Simulation summary

r²SCAN+D3(BJ) gives SiO2 in I41/amd (remark: doubtful: it includes the strain energy of another functional's geometry) an energy relative to the P3221 phase of 175.4 meV atom⁻¹.

r2SCAN predicts that alpha-quartz germania in No. 152 has an energy relative to the P3221 phase of 0.00 meV atom⁻¹.